First-principles data

Compound; Symmetry; System; Method; Remark; Result
BSG (Si₃₀B₈O₇₂, B:Si = 4:15); -; one triplet O2 molecule, deepest energy well in a single cell, centered 3.13 Å from the closest atom of the undisturbed matrix, with a closest contact of 3.00 Å between O and B; r²SCAN on r²SCAN+rVV10 geometries; "not checked against measurements; the glass is a bond-switching model; the search can miss sites where the gas takes an electron or reacts"; solution energy (from the free gas, negative if bound) -0.11 eV
Ta₂N; P3̄1m; S interstitial, lowest-energy site, S referenced to gas-phase S₂; r²SCAN+rVV10 on rescaled r²SCAN geometries; "not checked against measurements; the lowest interstitial has a host atom off its site, which may take a high barrier to reach; in the undisturbed crystal it would dissolve less, bind to vacancies more strongly and perhaps move faster"; "solution energy (without zero-point energy) 1.97 eV; solution energy (with zero-point energy from r2SCAN) 2.03 eV"